hydroxylated α-cristobalite SiO2(101) (single silanols, 4.9 OH/nm²), band of the bend of OH bonded to Si (mixed with the Si-O stretch of OH bonded to Si; motion of the slab's own bonds; 2 modes per cell) at the reacting site before the step O-H* + SiMe3(NMe2) → O-SiMe3* + HNMe2, slab model with a cell area of 1.6 nm² | rev-vdW-DF2 (remark: not checked against measurements) | integrated IR absorption intensity per cell, polarised along the surface normal: 15 km/mol